Computed values

HSE06 gives Li2FeO3 in Cc a calculated VBM–CBM gap of 2.18 eV.